First-principles data

## Tl2ZnF4 (I4/mmm), (001) surface, 6.9 Å film
HISS results
electron affinity: 1.72 eV

## PdRb$_{2}$O$_{2}$ (Cmc2$_{1}$), (0 1 0) face, thickness t = 22.3 Å
r²SCAN+D3(BJ) results
electron affinity: 1.27 eV

## MgBa$_{2}$SeO$_{6}$ (Fm-3m), (1 1 0) face, thickness t = 8.4 Å
SOGGA results
electron affinity: 4.17 eV

## SrGeSe$_{3}$ (C2/m), (0 0 1) face, thickness t = 4.7 Å
HSE06 results
electron affinity: 3.20 eV

## LaNiBi (F-43m), (110) surface, 11.7 Å film
r²SCAN+rVV10 results
electron affinity: 3.31 eV

## CaSrNI (R-3m), (11-20) face, thickness t = 9.6 Å
HSE06 results
electron affinity: 2.04 eV

## Cu$_{2}$GeSSe$_{2}$ (Cmc2$_{1}$), (1 0 0) face, thickness t = 11.5 Å
r2SCAN results
electron affinity: 4.25 eV

## SrBa$_{2}$S$_{3}$, (100) film, ~11 Å thick ({110} of the parent cubic lattice), outermost Ba replaced by Ca
r2SCAN results
electron affinity: 2.48 eV

## Ge$_{9}$C (Imm2), (1 0 0) face, thickness t = 7.7 Å
vdW-DF2 results
electron affinity: 4.75 eV

## alpha-quartz SiO2 (P3221), (0001) surface, 7.3 Å film
PBEsol+D3(BJ) results
electron affinity: 4.68 eV
measured: SiO2 (phase not stated): electron affinity 0.9 eV

## AuCs$_{5}$Br$_{4}$ (I4/mmm), (1 1 0) face, thickness t = 14.4 Å
SCAN+rVV10 results
electron affinity: 1.66 eV

## trizinc diantimonide (P-1), (1 0 0) face, thickness t = 4.2 Å
r2SCAN results
electron affinity: 3.33 eV

## GaSc$_{4}$N$_{5}$ (Immm), (0 0 1) face, thickness t = 7.8 Å
optPBE-vdW results
electron affinity: 3.09 eV

## Tl$_{2}$HSBr, (100) film, ~12 Å thick, indexed on the ordered crystal's axes, outermost Tl replaced by K
HSEsol results
electron affinity: 2.48 eV

## Cs3Rb2I5, (100) film, about 8 Å thick ({211} on the underlying cubic axes), with Tl for the outermost Cs
LDA results
electron affinity: 3.63 eV

## indium sulfide (Cmc2$_{1}$), sheet, number of layers: 2
r²SCAN+D3(BJ)-ATM results
electron affinity: 4.88 eV